DFT results

DFT-HSE06 gives a Mg_Si-B_C pair in 4H-silicon carbide (4H polytype, charge -2, spin 1/2, on the quasi-cubic site of C and the quasi-cubic site of Si, about C3v symmetry, nucleus: Si with 4 C at 1.82 to 1.91 Å, 4.95 Å from the atom with the most spin, mean of 3 alike) (remark: the isotropic part lacks core polarization) a principal ²⁹Si hyperfine value (smallest in size) of -1.97 MHz, a principal ²⁹Si hyperfine value (middle in size) of -2.08 MHz and a principal ²⁹Si hyperfine value (largest in size) of -4.22 MHz.